Task: estimate the GGA-PBEsol result for the band of the antisymmetric N-H stretch of NH2 bonded to Si (2 modes per cell) at the reacting site after the step N-H* + HfCl4 → N-HfCl3* + HCl on (101) surface of α-cristobalite SiO2 with 4.9 NH2 groups per nm² (1.6 nm² supercell) (remark: one of several forms of this termination; the product may have lower forms).
Answer: ⟨d⟩ of the stretching bonds 1.024 angstrom